Calculated properties

GaAlIn2Se6 (space group P-6m2, #187) | SevenNet-0 (machine-learned potential) | bulk modulus: 54 GPa
Ti3SrBa2O9 (space group Cmmm, #65), under biaxial strain of -2% in the (001) plane | SevenNet-l3i5 (machine-learned potential) | volume: 13 Å³ per atom
ScGa2AlN4 (space group Pm) | DFT (PBE) | mean distance from the Sc site to its 4 nearest neighbours: 2.084 Å
CuBr (space group P6_3mc, #186), at the lattice parameters of CuCl | DFT (PBEsol) | calculated smallest direct gap: 0.800 eV [measured: unstrained CuBr (zinc blende, F-43m): band gap = 3.05 eV (298 K)]
InAuCl4 (space group C2/m, #12) | PET-OMAD-S+D3(BJ) (machine-learned potential) | volume: 24 Å³ per atom
SnO2 (space group P3_121, #152), under biaxial strain of +0.5% in the (10-10) plane | DFT (PBE) | mean electron effective mass: 0.38 electron masses [measured: unstrained SnO2 (P42/mnm): electron mass = 0.3 m_e (density-of-states)]
MnCl2 (space group R-3m, #166), at the lattice parameters of CoCl2 | DFT-LDA | net magnetic moment: 1.7 μB per atom
Ti2CoMgO6 (space group R3, #146) | PET-OMat-S (machine-learned potential) | lowest optical phonon at the zone centre (negative if imaginary): 168.2 cm⁻¹
Ta2HfCaO8 (space group P2, #3), -0.8% uniaxial strain parallel to [001] | PET-OMAD-S (machine-learned potential) | volume: 12 Å³ per atom
YGe2InTe5 (space group P3m1) | rev-vdW-DF2 | volume: 30 Å³ per atom
Ga2PAs (space group P-4m2), +0.75% shear strain between [110] and [001] | GW (G0W0@PBEsol) | calculated smallest direct gap: 1.486 eV [measured: GaP0.5As0.5 (alloy, F-43m): smallest direct gap = 2.04 eV (polycrystal, 1e+17 carriers per cm³, 300 K, electroreflectance)]
Mg2RbAsSe (space group I-4m2, #119), under biaxial strain of -1.5% in the (001) plane | PET-OMAD-S+D3(BJ) (machine-learned potential) | lowest optical phonon at the zone centre (negative if imaginary): 25.07 cm⁻¹
MnAuSb (space group I-4m2, #119) | DFT (PBEsol) | density: 9.785 g/cm³ | mean distance to the nearest neighbour: 2.741 Å | lattice constant a: 4.509 Å | lattice constant c: 6.239 Å | mean distance from the Au site to its 8 nearest neighbours: 2.741 Å
double perovskite InAgCs2F6, -1.5% uniaxial strain parallel to [001] | DFT (PBEsol) | energy relative to the unstrained cell: 1.099 meV/atom | uniaxial stress, positive in tension: -0.674 GPa
ordered InAs0.5P0.5 (space group P-4m2, #115) | revPBE | formation energy: -0.2 eV per atom
GeScSb3Te7 (space group P3m1, #156) | r2SCAN+rVV10 | calculated band gap: 0.4 eV
wurtzite AlSb, under biaxial strain of -2.25% in the (10-10) plane | PET-MAD-S 1.6+D3(BJ) (machine-learned potential) | lowest optical phonon at the zone centre (negative if imaginary): 45.53 cm⁻¹
Cd2ZnTe3 (space group Imm2), -3% biaxial strain in the (010) plane, other dimensions held | PET-MAD-S 1.6 (machine-learned potential) (remark: without LO-TO splitting) | highest zone-center phonon frequency: 192 cm⁻¹
HfTiCrN3 (space group P3m1, #156), -2.4% uniaxial strain parallel to [0001] | SevenNet-l3i5 (machine-learned potential) | volume: 10 Å³ per atom
Zn2MgSe3 (space group Imm2, #44) | LAK | calculated band gap: 2.8 eV
MgZn3O4 (space group I-42m), +2.4% biaxial strain in the (001) plane, other dimensions held | DFT (PBEsol) | energy relative to the unstrained cell: 10.11 meV/atom | mean in-plane stress, positive in tension: 6.371 GPa
beta-GaS (space group P63/mmc) | PBE+D3(BJ) | lowest optical phonon at the zone centre (negative if imaginary): 22.96 cm⁻¹
GaAgPtMg (space group F-43m, #216), at 8 GPa | DFT (PBE) | density of states within about 0.2 eV of the Fermi level: 0.306 states/eV per atom | mean Fermi velocity: 10.57 10⁵ m/s
InLiNa2F6 (space group Fm-3m, #225) | DFT (PBEsol) | calculated band gap: 5.0 eV
GeBiSb3Te7 (space group P3m1), +1.5% biaxial strain in the (0001) plane | r2SCAN+rVV10 | volume: 33 Å³ per atom
WS2, sheet | HSE06@PBE | ionization potential: 5.9 eV
Ag4AsF (space group R-3m), at 10 GPa | DFT (PBEsol) | calculated band gap: 0.0 eV
AlGaNP (space group P3m1, #156) | DFT (PBEsol) (remark: without LO-TO splitting) | highest zone-center phonon frequency: 545 cm⁻¹
ordered GeS0.25Te0.75 (space group Pm, #6), uniaxial ε_[001] = +2%, ε_⊥ = 0 | rev-vdW-DF2 | calculated smallest direct gap: 0.366 eV
Ti5Ge3 (space group P6_3/mcm, #193) | r2SCAN meta-GGA | density of states within about 0.4 eV of the Fermi level: 0.663 states/eV per atom
AuCuV2Te4 (space group P-6m2) | PET-OMat-S (machine-learned potential) | elastic constant C44: 7.77 GPa
Si3C (space group P3m1, #156), under biaxial strain of +2.4% in the (0001) plane | r2SCAN meta-GGA | lattice constant a: 3.502 Å | lattice constant c: 17.69 Å | density: 2.552 g/cm³ | mean distance to the nearest neighbour: 2.060 Å | shortest distance from Si to its first shell of neighbours: 1.926 Å | longest distance from Si to its first shell of neighbours: 2.353 Å